DFT results

Q: What does PET-OMat-S (machine-learned potential) give for tetragonal WRh4Al3 (I4/mmm, no. 139)?
A: The lowest zone-center optical phonon frequency (negative if imaginary) is 78.70 cm⁻¹.

Task: estimate the SevenNet-0 (machine-learned potential) result for monoclinic Sr2RuCoO6 (C2/m, no. 12).
Answer: lowest zone-center optical phonon frequency (negative if imaginary) 54.99 cm⁻¹

Task: estimate the r2SCAN meta-GGA result for monoclinic RuCo2Pt5Ni2 (P2/m, no. 10) (remark: doubtful).
Answer: lowest zone-center optical phonon frequency (negative if imaginary) 56.18 cm⁻¹

Q: What does PET-MAD-S 1.6 (machine-learned potential) give for trigonal ordered Cd0.5Zn0.5Se0.75Te0.25 (P3m1, no. 156)?
A: The lowest zone-center optical phonon frequency (negative if imaginary) is 27.67 cm⁻¹.

Task: estimate the DFT-LDA result for FeNi7 (P-6m2).
Answer: lowest zone-center optical phonon frequency (negative if imaginary) 137.9 cm⁻¹

Q: What does PET-OMAD-S (machine-learned potential) give for KLiTlP (R3m)?
A: The lowest zone-center optical phonon frequency (negative if imaginary) is 77.32 cm⁻¹.

Task: estimate the PET-OMat-S (machine-learned potential) result for ZnCu4In (F-43m).
Answer: lowest zone-center optical phonon frequency (negative if imaginary) 54.18 cm⁻¹

Task: estimate the r²SCAN+D3(BJ) result for orthorhombic CTe2 (Pbcn, no. 60) (at 1.5 gigapascals).
Answer: lowest zone-center optical phonon frequency (negative if imaginary) 14.89 cm⁻¹